Computed values

[DFT (PBEsol)] SrYPt2Zn2 (space group P-3m1): formation energy = -0.78 eV/atom
[DFT (PBEsol)] LuZnPO (space group R-3m), -2.4% uniaxial strain along [1-100] (remark: without LO-TO splitting): highest zone-center phonon = 478 cm-1
[hybrid DFT (HSE06)] SrCd2O3 (space group Cmmm), on the lattice of SrCu2O3 (remark: doubtful): calculated smallest direct gap = 0.710 eV
[r2SCAN+D3(BJ)] SO2Cl2 (sulphuryl chloride) (space group Fdd2), at 4 GPa: change in volume = -18.14 %
[DFT (r2SCAN)] GeMgMn (space group P4/nmm): calculated band gap = 0.00 eV
[SevenNet-l3i5 (machine-learned potential)] CaMgSe2 (space group R-3m): bulk modulus = 54 GPa
[PET-MAD-S 1.6 (machine-learned potential)] Pb2Sn2HgSe5 (space group Cm): shear modulus (Hill average) = 18.11 GPa, Young's modulus (Hill average) = 46.13 GPa, Poisson's ratio (Hill average) = 0.274, longitudinal speed of sound in a polycrystal = 2.832 km/s, transverse speed of sound in a polycrystal = 1.581 km/s, elastic Debye temperature = 171.4 K
[DFT (r2SCAN)] Ag3I4Li (space group I-42m), +1% biaxial strain in the (001) plane: energy relative to the unstrained cell = 0.302 meV/atom, mean in-plane stress, positive in tension = 0.137 GPa
[DFT (PBEsol)] Ag2GeTe3 (space group Cmc21): bulk modulus = 48 GPa
[DFT (r2SCAN)] As2La2O2PdZn (space group P-4m2): volume = 18.8 Å³/atom
[DFT (PBEsol)] InGa3P2Bi2 (space group P-4m2) (remark: without LO-TO splitting): highest zone-center phonon = 303 cm-1
[PET-OMat-S (machine-learned potential)] Si3Ti2V (space group Amm2): volume = 14.1 Å³/atom
[r2SCAN+rVV10] AlYGaSn (space group Pmmm) (remark: doubtful): density of states within about 0.2 eV of the Fermi level = 0.291 states/eV per atom
[DFT (r2SCAN)] HfSc2Se4 (space group Cmmm), on the lattice of Sc2HfS4 (remark: without LO-TO splitting): highest zone-center phonon = 334 cm-1
[hybrid DFT (HSE06)] Cs2KCuF6 (space group Fm-3m), -2.4% biaxial strain in the (111) plane: lattice constant a = 8.956 Å, density = 4.467 g/cm³, mean distance to the nearest neighbour = 2.212 Å, shortest distance from Cs to its first shell of neighbours = 3.134 Å, longest distance from Cs to its first shell of neighbours = 3.291 Å, strain normal to the (111) plane = 2.377 % [measured: unstrained Cs2KCuF6 (Fm-3m): a = 8.894 Å (diffraction)]
[vdW-DF3-opt1] CaTe (calcium telluride) (space group P63/mmc), +0.5% uniaxial strain along [1-100]: calculated smallest direct gap = 1.814 eV
[SevenNet-l3i5 (machine-learned potential)] Al2AsIn4PSb4 (space group C2) (remark: without LO-TO splitting): highest zone-center phonon = 346 cm-1
[HISS+SOC] F4LuS4Sc3 (space group I4mm), +1.5% biaxial strain in the (110) plane: calculated smallest direct gap = 2.103 eV, energy relative to the unstrained cell = 3.610 meV/atom, mean in-plane stress, positive in tension = 2.607 GPa
[MS-PBEl] FO3SeY (space group P21/m), -1.5% uniaxial strain along [100]: calculated band gap = 4.49 eV
[DFT (r2SCAN)] HfTa2O4 (space group I41/amd): volume = 11.0 Å³/atom
[DFT (PBEsol)] indium monotelluride-II, -3% uniaxial strain along [111], other dimensions held (remark: without LO-TO splitting): highest zone-center phonon = 99 cm-1
[DFT (PBEsol)] MnP-type palladium monosilicide (space group Pnma), -2.4% biaxial strain in the (100) plane (remark: without LO-TO splitting): highest zone-center phonon = 392 cm-1
[rSCAN] Cd2Mg3S2Te3 (space group R3m): calculated band gap = 1.03 eV
[SG4] H2LaO2Y (space group P-4m2), 1 + 1 superlattice: bulk modulus = 121 GPa
[DFT (PBEsol)] AsGa3N2 (space group I-4m2): volume = 14.5 Å³/atom
[DFT (PBEsol)] BiScO3 (bismuth scandate) (space group R3c): lowest optical phonon at the zone centre (negative if imaginary) = 78.26 cm⁻¹, mean lattice thermal conductivity at 300 K = 3.727 W/(m K), lattice thermal conductivity across the c axis at 300 K = 3.689 W/(m K), mean lattice thermal conductivity at 300 K with a single isotope of each element = 3.727 W/(m K)
[revTPSS] In2SSe (space group P2/m): calculated smallest direct gap = 1.664 eV
[PET-OMAD-S (machine-learned potential)] BiIrTe (space group P213): volume = 23.2 Å³/atom
[hybrid DFT (HSE06)] chalcopyrite magnesium germanium phosphide, +1% biaxial strain in the (100) plane: calculated smallest direct gap = 2.175 eV, energy relative to the unstrained cell = 1.428 meV/atom, mean in-plane stress, positive in tension = 1.026 GPa [measured: unstrained MgGeP2 (sphalerite, F-43m): band gap = 2.0 eV]
[DFT (PBEsol)] clausthalite (lead(II) selenide), -2.4% uniaxial strain along [111]: energy relative to the unstrained cell = 2.390 meV/atom, uniaxial stress, positive in tension = -1.086 GPa
[DFT (PBEsol)] Ga4InP5 (space group R3m), +2% uniaxial strain along [0001]: volume = 21.4 Å³/atom
[SevenNet-0 (machine-learned potential)] CsLi2Bi (space group Pmmn): volume = 33.5 Å³/atom